First-principles data

bare Cu(111) slab, inhibitor layer of methanethiol (bound by MeSH → CH3S* + ½ H2), A = 1.48 nm² per cell | optB88-vdW//r²SCAN+rVV10 (remark: r2SCAN+rVV10 missed its lab check on layers' densities and losses) | differential reaction energy per molecule between coverages of 0 and 0.7 nm⁻²: -0.99 eV | differential reaction energy per molecule between coverages of 0.7 and 1.3 nm⁻²: -1.06 eV | differential reaction energy per molecule between coverages of 1.3 and 2 nm⁻²: -1.10 eV | differential reaction energy per molecule between coverages of 2 and 2.7 nm⁻²: -1.01 eV | differential reaction energy per molecule between coverages of 2.7 and 3.4 nm⁻²: -1.06 eV | differential reaction energy per molecule between coverages of 3.4 and 4 nm⁻²: -1.03 eV